Calculated properties

Q: What does DFT (PBEsol) give for a (010) slab of Al3 As1 In1 Sb3 [Cm] (4.3 Å film)?
A: The electron affinity (EA) is 3.77 eV.

Q: What does hybrid DFT (HSE06) give for As1 Au1 C2 Ta4 [P-6m2]?
A: The D(E) averaged from about 0.2 eV below to about 0.2 eV above E_F is 0.237 states/eV per atom.

Q: What does MACE-MPA-0 (machine-learned potential) give for O12 Si1 Ti5 [P1]?
A: The mean atomic volume is 18.9 Å^3/atom.

Task: estimate the r2SCAN+SOC result for a neutral Sr vacancy in SrAl3Si [I4mm] (45-atom cell).
Answer: D(E) averaged from about 0.4 eV below to about 0.4 eV above E_F 0.314 states/eV per atom

Q: What does rev-vdW-DF2 give for a (110) slab of Co1 Hf1 Mo1 Ti1 [F-43m] (8.8 Å film)?
A: The work function φ is 4.51 eV.

Q: What does DFT (LDA) give for a (010) slab of Ag1 In1 Te3 Zr1 [P2_1/m] (10.2 Å film) (remark: doubtful: it includes the strain energy of another functional's geometry)?
A: The specific surface energy is 0.54 J/m2.

Q: What does MACE-MPA-0+D3(BJ) (machine-learned potential) give for O7 V2 Y2 [C2/m]?
A: The mean atomic volume is 14.7 Å^3/atom.

Q: What does DFT (LDA) give for Ag1 Cd1 Ga1 Se2 Te1 [Cc]?
A: The D(E) averaged from about 0.4 eV below to about 0.4 eV above E_F is 0.083 states/eV per atom.

Q: What does DFT (r2SCAN) give for a neutral Ag vacancy in Ag1 Ba2 Cu1 [R3m] (28-atom cell)?
A: The mean radial shift ⟨Δr⟩ of the defect's first neighbours (negative if inward) is 0.124 angstrom and the maximum change in position of a host atom is 0.124 angstrom.

Task: estimate the SOGGA result for a (110) slab of Ni1 Ru4 [Immm] (8.6 Å film).
Answer: D(E) averaged from about 0.2 eV below to about 0.2 eV above E_F 1.424 states/eV per atom

Q: What does DFT (r2SCAN) give for a neutral Ba vacancy (site 2 of 2) in KBa2TlI6 [R3] (30-atom cell)?
A: The calculated largest eigenvalue gap in the neighborhood of the Fermi level is 3.286 eV and the calculated energy gap between occupied and unoccupied states is 0.999 eV.

Task: estimate the DFT (r2SCAN) result for Pb substituting for Al in CsAlSe2 [Ama2] (1 in 8).
Answer: total spin magnetic moment of the cell 1 μB and maximum spin magnetic moment on a single atom 0.213 μB

Task: estimate the DFT (PBEsol) result for a 2D sheet of Mo1 S2 Se1 Te1 W1.
Answer: mixing energy relative to isostructural WMoS3Se and WMoTe3Se sheets 26.45 meV/atom

Task: estimate the HSEsol result for Ca2 I6 Mn1 [P-31m].
Answer: maximum spin magnetic moment on a single atom 4.713 μB

Q: What does SOGGA give for a (100) slab of Au1 Na3 O2 [P4_2/mnm] (14.5 Å film)?
A: The IP is 3.40 eV.

Q: What does hybrid DFT (HSE06) give for Ge substituting for Ga (next to 1 As and 3 Sb) in InGa3As3Sb [P3m1] (1 in 12) (remark: doubtful: it includes the strain energy of another functional's geometry)?
A: The substitution energy E_sub is 1.28 eV.

Q: What does r2SCAN+D3(BJ) give for a (110) slab of Ir4 Mg1 Sc5 [P4/mmm] (8.9 Å film)?
A: The work function φ is 3.96 eV.

Task: estimate the PET-MAD-S 1.6 (machine-learned potential) result for a neutral Pd vacancy in Ag1 Pd2 W1 [P4/mmm] (32-atom cell, from the pure elements).
Answer: formation energy E_f 2.30 eV

Q: What does DFT (r2SCAN) give for Cu substituting for Ag (next to 6 Ag, 4 Au and 2 Pt) in PtAuAg2 [Pmm2] (1 in 16)?
A: The D(E) averaged from about 0.4 eV below to about 0.4 eV above E_F is 0.344 states/eV per atom.

Q: What does PBEsol+DMFT give for the (110) surface of Heusler NbCo2Al [Fm-3m] (6.3 Å film)?
A: The maximum long-time d-shell magnetic moment in the paramagnetic phase is 0.292 μB, the maximum short-time (τ = 0) d-shell moment is 1.751 μB and the quasiparticle mass enhancement is 1.394.

Q: What does DFT (r2SCAN) give for a (11-20) slab of Al4 Cu1 Ti2 [R3m] (7.0 Å film)?
A: The D(E) averaged from about 0.2 eV below to about 0.2 eV above E_F is 0.721 states/eV per atom.

Task: estimate the DFT (LDA) result for Cl4 Cu2 K1 Li1 [I222].
Answer: enthalpy of formation -1.30 eV atom⁻¹

Q: What does DFT (r2SCAN) give for As substituting for Zn in wurtzite ZnO [P63mc] (1 in 24)?
A: The substitution energy E_sub is 3.58 eV.

Task: estimate the SCAN result for Cs3AlGa2Bi3H3 [R3] (remark: doubtful: it includes the strain energy of another functional's geometry).
Answer: enthalpy of formation -0.33 eV atom⁻¹